Computed values

Al2GaP3 in Imm2, (001) in-plane biaxial strain of +3%, no out-of-plane cell relaxation by DFT-r2SCAN => theoretical energy gap 1.83 eV
TaNb3C2N2 in P3m1 by WC => theoretical energy gap 0.00 eV